Calculated properties

According to DFT (PBEsol), the (11-20) surface of RbErO2 [R-3m] (6.9 Å film) has a ⟨dNN⟩ of 2.309 Å, a z_max − z_min of the slab's atomic positions of 5.870 Å and a minimum atomic pair distance r_min of 2.083 Å. At the r2SCAN meta-GGA level, the Mg1 Pt2 Si2 Sr1(10-10) surface [P-3m1, no. 164] (film 11.0 angstroms in thickness) shows a ⟨dNN⟩ of 2.566 Å, a z_max − z_min of the slab's atomic positions of 9.598 Å and a minimum atomic pair distance r_min of 2.266 Å.